Computed values

Task: estimate the r2SCAN result for ScZrTi [Cmcm].
Answer: N_3d(EF) of Sc in states/(eV·Sc atom) 0.94, N_4d(EF) of Zr in states/(eV·Zr atom) 0.76 and N_3d(EF) of Ti in states/(eV·Ti atom) 0.91

Q: What does r2SCAN give for La2Pt4GaSi3 [P-4m2]?
A: The ρλ along the worst axis is 71.0 ×10⁻¹⁶ Ω m².

Task: estimate the r2SCAN result for CaAgF5 [P21/c].
Answer: closest Ag–F contact distance 2.01 Å and closest Ca–F contact distance 2.21 Å

Task: estimate the r2SCAN shifted to the HSE06 gap + SOC result for C8H12BiCu2I5N4 [P-1].
Answer: long-wavelength refractive index 2.07, high-frequency dielectric constant 4.30, n(589 nm) 2.31, Δn (long-wavelength limit) 0.108, birefringence at a wavelength of 589 nm 0.358 and absorption threshold for vertical transitions at α = 1 μm⁻¹ 2.33 eV

Task: estimate the HSE06 result for Sr2CeHfO6 [P21/c].
Answer: calculated VBM–CBM gap 4.32 eV

Task: estimate the r2SCAN result for BaNi12B6 [R-3m].
Answer: mean atoms-in-molecules (AIM) basin volume for Ba 21.4 Å3, mean atoms-in-molecules (AIM) basin volume for Ni 10.6 Å3 and mean atoms-in-molecules (AIM) basin volume for B 8.1 Å3

Q: What does r2SCAN give for Pd5InSi [P4/mmm]?
A: The interband part of Im ε(ω) at a photon energy of 3 eV is 9.5 and the interband part of Im ε(ω) at a photon energy of 5 eV is 4.8.

Task: estimate the HSE06 result for TlSrUCl6 [P-31c].
Answer: calculated VBM–CBM gap 3.11 eV